formula	space group	case	method	remark	result
gas-phase EI fragmentation pathway RhBr3 + e⁻ → RhBr2 + Br⁺ + 2e⁻	-	-	PBE0-D3(BJ)//ωB97X-D3(BJ)	not checked against measurements; a ground state's spin is unsure	thermochemical threshold energy at 0 K 13.47 eV
cubic intermetallic Li2PtGa	F-43m	-	RPBE + Boltzmann transport with electron-phonon scattering	the same calculation in r2SCAN missed its lab check on Hall coefficients for a constant mean free path	ordinary weak-field Hall coefficient at 295 K (negative if electron-like) 0.798 ×10⁻¹⁰ m³/C; phonon-limited Hall mobility at 295 K 8.2 cm²/(V s)
amorphous GaZnO_x (Ga/Zn = 1/1)	-	O atom (bonded to 2 Ga and 2 Zn; 3.13 Å from the defect) at an O vacancy holding one H (charge +1; as H on metal; the missing O was bonded to 2 Ga and 2 Zn; nearest metals Zn at 1.8 Å, Zn at 2.0 Å, Ga at 2.5 Å, Zn at 3.0 Å and Ga at 3.0 Å)	LAK on r2SCAN geometries	such values missed their lab check; a learned potential made the glass; the sign means little, as η is near 1	quadrupole coupling C_Q of ¹⁷O 2.67 MHz
interstitial N at the coincidence interface of Si-terminated CoSi2(111) with Ta-terminated WC-type TaN(0001)	-	one solute atom per 0.86 nm², matched at 7:12 surface cells, rotated by 10.9°, TaN strained by -2.2% and -2.2%	RPBE	not checked against measurements; an idealized interface, with no sites tried inside the TaN	segregation energy from an interstitial site in bulk CoSi2 (negative if bound) (most stable site) -2.29 eV
a-InGaZnO4 (low density, 5.53 g/cc)	-	In atom (with a share of the trapped electrons; neighbours O at 2.16, 2.16, 2.20 and 2.25 Å; nearest metal Ga at 2.65 Å; 1.69 Å from the defect) at an O vacancy (charge 0; the missing O was bonded to 3 In and 1 Ga; nearest metals In at 1.7 Å, Ga at 1.8 Å, In at 2.4 Å, In at 2.6 Å and Zn at 3.3 Å)	LAK ΔSCF on r2SCAN geometries	not checked against measurements; a learned potential made the glass	core-level In 3d binding-energy shift (relative to its element's mean in the defect-free film) -0.48 eV
reaction MoH2Cp2* → MoHCp2* + H* on Mo(110) precovered with 1.1 (Cp) per nm²	-	1.75 nm² surface supercell	RPBE//rev-vdW-DF2	it may split as it lands; the barrier may be far too high, as the path may not begin at the reactant's lowest pose; only an estimate, as no saddle converged	activation barrier from the adsorbed reactant 0.20 eV
individual iridium atom adsorbed on Si(111) whose outermost atoms are each terminated by one fluorine atom	-	-	HSE06+D3(BJ)//r2SCAN+rVV10	the same calculation in r2SCAN+rVV10 missed its lab check on metal adatoms; it lies within the top layers, so is no ordinary adatom; may depend on the cell and k-mesh; an idealized termination	adsorption energy from the free atom (negative if bound) -5.528 eV
amorphous InGaZnO_x (In/Ga/Zn molar ratio 5/1/3)	-	O atom (neighbours Ga at 1.84 Å (which has 4 O), In at 2.18 Å (6 O), In at 2.20 Å (6 O), Zn at 2.21 Å (4 O)), non-defective cell, melt-quench realization 1, spectrum broadened by 1 eV, photon energies calibrated using the experimental ZnO peak	r2SCAN with a full core hole	not checked against measurements; a learned potential made the glass	peak cross-section of the O K-edge absorption (1st of 2 peaks) 1.29 Mb; peak cross-section of the O K-edge absorption (2nd of 2 peaks) 0.70 Mb
splitting of chemisorbed CH3CHC into adsorbed CH2CHC and a hydrogen adatom on Si-terminated C54-type TiSi2(111)	-	-	rev-vdW-DF2	-	C-H distance in the transition state (breaking bond) 1.60 Å; magnitude of the transition state's imaginary frequency (rigid slab) 883 cm-1; net Bader charge on the adsorbate in the transition state -1.92 e; zero-point correction to the forward barrier -0.21 eV
quartz (SiO2)	P3_221	Ir interstitial, lowest-energy configuration for each charge state	DD-r2SCAN	the supercell may bias an open shell's anisotropy; not checked against measurements	slope of the formation energy with tensile biaxial strain in the (001) plane (charge +2, Fermi level at the valence band top) -64 meV/%; slope of the formation energy with tensile strain under uniaxial stress along [100] (charge +2, Fermi level at the valence band top, minimum over orientations) -60 meV/%; slope of the formation energy with tensile strain under uniaxial stress along [100] (charge +2, Fermi level at the valence band top, maximum over orientations) -11 meV/%
surface reaction CCHCH2CO_ads → CCHCHCO_ads + H_ads on single-crystal Ru(0001)	-	-	harmonic transition-state theory on optB88-vdW//rev-vdW-DF2	the same calculation in rev-vdW-DF2 missed its lab check on barriers	log10 of the forward rate constant in s⁻¹ (200 °C) 9.8; log10 of the forward rate constant in s⁻¹ (300 °C) 10.3; log10 of the forward rate constant in s⁻¹ (400 °C) 10.7; log10 of the backward rate constant in s⁻¹ (300 °C, per site at unit coverages) 6.5
amorphous-phase Ga2O3	-	O atom (bonded to 4 Ga; 3.40 Å from the defect) at interstitial H (charge +1; as a hydroxyl; nearest metals Ga at 2.3 Å, Ga at 2.6 Å, Ga at 2.7 Å, Ga at 2.8 Å and Ga at 2.9 Å)	r²SCAN	not checked against measurements; a learned potential made the glass; includes a lasting rearrangement of the glass; without the cell's charged background, about 0.2 eV higher per unit of positive charge; with the core hole its sign may differ	initial-state O 1s binding-energy shift (relative to its element's mean in the defect-free film) 0.36 eV; initial-state O 1s binding-energy shift (relative to the same atom without the defect) 0.06 eV